DFT results

With the study of a defect (r2SCAN, against HSE06's band edges), we obtain for vanadium incorporated on the Sn sublattice in tetragonal Sn2BeMgP4 (space group I-4) a defect's formation energy in mid-gap, under the growth that favours it of 1.70 eV and a defect's formation energy in mid-gap on its cheapest site, under the growth that favours it of 1.70 eV.